Simulation summary

PBE predicts that a neutral indium-on-antimony antisite in InAlAsSb (space group No. 25) (32-atom simulation cell) has a calculated gap between filled and empty levels of 0.000 eV.
PET-OMat-S (machine-learned potential) predicts that neodymium-site strontium in LaNdH6 (space group No. 166) (1 in every 4 substituted) has a substitution energy of 0.81 eV.
PBEsol gives a neutral missing tellurium atom (6-fold site) in a sheet of SnSb2Te4 (28-atom simulation cell) (remark: doubtful) an ionization energy of 4.41 eV.
PBEsol predicts that the (100) surface plane of InGaTe5 (space group No. 82) (7.9 Å slab) has an ionization energy of 5.32 eV.
PBEsol gives Sc2GaAl (space group No. 65) a density of states within about 0.4 eV of the Fermi level of 0.669 states/eV per atom.
LDA+U gives the (100) surface plane of Cd2ZnTe3 (space group No. 119) (9.0 Å slab) an electron affinity of 3.97 eV.
r2SCAN+rVV10 predicts that Ti2OSSe (space group No. 187) has a density of states within about 0.4 eV of the Fermi level of 0.636 states/eV per atom.
PET-OMat-S (machine-learned potential) gives TiWAl4 (space group No. 38) a bulk modulus of 124 GPa.
r2SCAN predicts that the (001) surface plane of rock-salt PbSe (15.6 Å slab) has an ionization energy of 4.60 eV.
MACE-MPA-0 (machine-learned potential) predicts that the (010) surface plane of PdNiSi2 (space group No. 11) (8.4 Å slab) has a surface energy of 1.58 J/m2.
LDA gives the (110) surface of B2 FeRh (space group Pm-3m) (8.4 Å film) a net magnetic moment of 2.05 μB/atom.
PBE+rVV10L predicts that a (001) slab of PtCu2Al2 (~13 Å thick ({110} of the parent tetragonal lattice), outermost Cu replaced by Ag) has a density of states within about 0.2 eV of the Fermi level of 0.319 states/eV per atom.